Simulation summary

[PBEsol] InBi3O [Pm-3m]: N(E) within ~0.2 eV of EF = 0.699 states/eV per atom
[PET-MAD-S 1.6 (machine-learned potential)] CdPbSe2 [R-3m], +2% strain applied along the [0001] axis: energy relative to the unstrained structure = 1.848 meV per atom, applied uniaxial stress (σ > 0 for tension) = 1.147 GPa
[HSE06] Ru2Al3 [I4/mmm], -4.5% biaxial strain in the (110) plane: N(E) within ~0.2 eV of EF = 0.175 states/eV per atom, energy relative to the unstrained structure = 80.27 meV per atom, ⟨σ∥⟩ (tension positive) = -23.73 GPa
[r²SCAN] Hf2NbBi [P4/mmm], on the lattice of Hf2NbSb: N(E) within ~0.2 eV of EF = 0.562 states/eV per atom, mean Fermi velocity ⟨vF⟩ = 4.791 10⁵ m/s
[HISS+SOC] Ta2GeB [P63/mmc]: N(E) within ~0.2 eV of EF = 0.347 states/eV per atom
[rev-vdW-DF2] rocksaline MoMgN2, biaxial ε∥ = +1.5%, (10-10) plane: computed Eg^dir = 1.558 eV
[HSE06] LiGaSTe [Cc] (remark: without LO-TO splitting): highest phonon wavenumber at q = 0 (without LO–TO splitting) = 363 cm⁻¹
[r²SCAN] Mg2SeTe [R3m], -3.6% biaxial strain in the (0001) plane, other dimensions held: lowest zone-centre optic mode frequency (negative when imaginary) = 41.25 cm⁻¹